- Ti₂FePt (space group P4/mmm): PBEsol electronic density of states near the Fermi level (within about 0.4 eV) 0.915 states/eV per atom
- Zr₃TaSe₇Te (space group Cm), two-dimensional (2D) nanosheet, number of layers: 2: r²SCAN+rVV10 cleavage energy Ecl 0.33 J/m^2
- alpha-cristobalite BeF₂(001) surface, d_slab = 8.3 Å: v2-sregTM calculated VBM–CBM gap 6.85 eV
- YSc₅N₆ (space group P4/mmm), V_N (q = 0) (site 3 of 4), relative to the pure elements, supercell of 48 atoms: MACE-MPA-0 (machine-learned potential) energy of formation 3.21 eV
- HfTiSiGe (space group P21/m), (010) surface, 3.7 Å film: PBEsol electronic density of states near the Fermi level (within about 0.2 eV) 1.242 states/eV per atom
- FrTl₂Cl₃ (space group I4/mmm), V_Fr (q = 0), relative to the pure elements, supercell of 30 atoms: PBEsol energy of formation 4.14 eV
- Ca6NiSb2 (space group P-62m): r2SCAN electronic density of states near the Fermi level (within about 0.2 eV) 0.630 states/eV per atom
- Sc₄AgCu₂Al (space group R-3m), Cu_Ag (q = 0), 32 atoms per supercell: r2SCAN electronic density of states near the Fermi level (within about 0.4 eV) 0.722 states/eV per atom
- ScAg2Zn (space group Cmcm), (010) surface, 10.2 Å film: SG4 electronic density of states near the Fermi level (within about 0.2 eV) 0.526 states/eV per atom
- Ti₂BiSb (space group P2₁): PBEsol E_f -0.39 eV per atom
- IrNi5Zn6 (space group Cmmm), (010) surface, 12.2 Å film: HSE06 (remark: doubtful: it includes the strain energy of another functional's geometry) specific surface energy 1.63 J/m^2
- FeBiO₄ (space group Cmmm), V_Bi (q = 0), relative to the pure elements, supercell of 24 atoms: PBEsol (remark: doubtful) energy of formation 4.95 eV